Within r²SCAN, half-Heusler PbAuGd is found to have a mean Bader charge (Gd) of 1.64 e, a mean Bader charge (Au) of -1.34 e and a mean Bader charge (Pb) of -0.30 e.
Within r2SCAN+rVV10, C10H10FNO3S [P-1] is found to have a mean Bader charge (C) of 0.31 e, a mean Bader charge (H) of 0.14 e, a mean Bader charge (O) of -1.24 e, a mean Bader charge (N) of -1.35 e, a mean Bader charge (S) of 1.29 e and a mean Bader charge (F) of -0.69 e.
LiRbCsI3 [#63] was studied in r2SCAN+rVV10, where its mean Bader charge (Cs) equals 0.82 e, its mean Bader charge (Rb) equals 0.83 e, its mean Bader charge (Li) equals 0.89 e and its mean Bader charge (I) equals -0.85 e.
Mg2Ge [#189] was studied in r²SCAN, where its mean Bader charge (Mg) equals 1.53 e and its mean Bader charge (Ge) equals -3.07 e.
Sn4Pd3MnLa2 [#115] was studied in r²SCAN, where its mean Bader charge (La) equals 1.58 e, its mean Bader charge (Mn) equals 0.43 e, its mean Bader charge (Pd) equals -0.99 e and its mean Bader charge (Sn) equals -0.15 e.
L12 Al3Hf was studied in r²SCAN, where its mean Bader charge (Hf) equals 0.68 e and its mean Bader charge (Al) equals -0.23 e.
Within r²SCAN, SnPd3Sr2 [#166] is found to have a mean Bader charge (Sr) of 1.32 e, a mean Bader charge (Pd) of -0.81 e and a mean Bader charge (Sn) of -0.20 e.
Within r²SCAN, β-VAgO3 [#8] is found to have a mean Bader charge (Ag) of 0.79 e, a mean Bader charge (V) of 2.28 e and a mean Bader charge (O) of -1.02 e.
Ba3P2Se8 [#164] was studied in r2SCAN+rVV10, where its mean Bader charge (Ba) equals 1.50 e, its mean Bader charge (P) equals 0.58 e and its mean Bader charge (Se) equals -0.71 e.
PtAgF6 [#15] was studied in r²SCAN, where its mean Bader charge (Ag) equals 1.28 e, its mean Bader charge (Pt) equals 2.10 e and its mean Bader charge (F) equals -0.56 e.
Within r²SCAN, Sn3Pb4Ce3 [#65] is found to have a mean Bader charge (Ce) of 1.32 e, a mean Bader charge (Pb) of -0.43 e and a mean Bader charge (Sn) of -0.74 e.
InNi2Te [#57] was studied in r²SCAN, where its mean Bader charge (Ni) equals -0.19 e, its mean Bader charge (In) equals 0.46 e and its mean Bader charge (Te) equals -0.09 e.
Within r2SCAN+rVV10, InBi2K3S6 [#12] is found to have a mean Bader charge (K) of 0.80 e, a mean Bader charge (Bi) of 1.38 e, a mean Bader charge (In) of 1.45 e and a mean Bader charge (S) of -1.10 e.
Al3Zn3Ag [#176] was studied in r²SCAN, where its mean Bader charge (Ag) equals -0.61 e, its mean Bader charge (Zn) equals -0.20 e and its mean Bader charge (Al) equals 0.40 e.
Within r2SCAN+rVV10, C11H17N5O [#2] is found to have a mean Bader charge (C) of 0.31 e, a mean Bader charge (H) of 0.06 e, a mean Bader charge (O) of -1.27 e and a mean Bader charge (N) of -0.62 e.
Within r2SCAN+rVV10, Ta2CaTl2O7 [#12] is found to have a mean Bader charge (Tl) of 0.75 e, a mean Bader charge (Ca) of 1.65 e, a mean Bader charge (Ta) of 3.02 e and a mean Bader charge (O) of -1.31 e.